compound  method  remark  energy of the septet relative to the quintet [kJ/mol]
gaseous ReCl  r²SCAN-D4//PBE0-D3(BJ)  a ground state's spin is unsure  -30.8
gaseous ReF  ωB97M-V//PBE0-D3(BJ)  a ground state's spin is unsure  35.0